DFT results

| formula | symmetry | theory | magnitude of the Tl spin magnetic moment with spin-orbit coupling [Bohr magnetons] |
|---|---|---|---|
| Sr5Tl3 | I4/mcm | r²SCAN | 0.10 |